| crystal | space group | theory | remark | energy of mixing from In2GaTe2S2 and Al2GaTe2S2 in the Pm structure [meV/atom] |
|---|---|---|---|---|
| AlIn3Ga2Te4S4 | Pm | DFT (r2SCAN) | doubtful: it includes the strain energy of another functional's geometry | 0.986 |
| AlInGaTe2S2 | Pm, monoclinic | DFT (r2SCAN) | doubtful: it includes the strain energy of another functional's geometry | 15.95 |
| Al3InGa2Te4S4 | Pm, monoclinic | PET-OMat-S (machine-learned potential) | doubtful: the cell and its end members may not have kept one structure | -0.520 |